DFT results

TiN/HfO2 (2.8 nm)/SiO2 (0.4 nm) stack with 1 Sc in the cap plane, 3 N in the O plane and 4 Re in the contact plane by drift-diffusion with the PBEsol/HSE06 barrier => threshold voltage (Vt) 0.434 V, Q_ch/q 4.17 10¹²/cm²
ZrN on 2.3 nm HfO2 and 0.7 nm SiO2, cap plane with 2 Al, oxygen plane with 3 vacant, contact plane with 4 vacant, second plane with 2 O by LDA => threshold voltage (Vt) 0.315 V, log10 of the gate leakage current density -6.27 A/cm², metal gate EWF 4.53 eV, ideal work of adhesion 6.89 J/m2